Simulation summary

When the magnesium–vacancy complex (Mg(Si)–Va(C)) in 4H-SiC (4H polytype, charge +1, spin 1/2, on the hexagonal site of Si and the quasi-cubic site of C, about C1 symmetry, nucleus: C with 4 Si at 1.88 to 1.89 Å, 2.91 Å from the atom with the most spin, the 3rd highest in isotropic coupling's size of 3 such) is calculated with DD-PBE0 on HSE06 geometries, the ¹³C isotropic hyperfine parameter a_iso is 9.96 MHz, the ¹³C anisotropic hyperfine parameter b (A∥ = a + 2b) is 6.02 MHz and the net spin within the atom's Voronoi cell is 0.054 electrons.